O diffusion along the coincidence interface of Rh(111) with TiN(001) (16:11 lattice match, 4.3° rotation, strains of 2.4% and -0.8% in TiN) was studied in RPBE (remark: the same calculation in r2SCAN missed its lab check; an idealized interface), where its migration activation energy E_m of the O interstitial along [-101] equals 1.44 eV and its migration activation energy E_m of the O interstitial along [1-21] equals 1.44 eV.
Within PBEsol, in-plane O diffusion along the coincidence interface between Ir(111) and Si-terminated 3C-SiC(111) (4:3 lattice match, 30° rotation, strains of 1.9% and 1.9% in SiC) (remark: the same calculation in r2SCAN missed its lab check; an idealized interface) is found to have a migration activation energy E_m of the O interstitial along [-101] of 1.69 eV and a migration activation energy E_m of the O interstitial along [1-21] of 1.69 eV.
diffusion of oxygen atoms along the Σ9 coincidence-site-lattice symmetric tilt boundary (221)[1-10] in fcc copper was studied in r2SCAN (remark: this method missed its lab check), where its migration activation energy E_m of the O interstitial along [1-10] equals 0.13 eV and its migration activation energy E_m of the O interstitial along [11-4] equals 0.99 eV.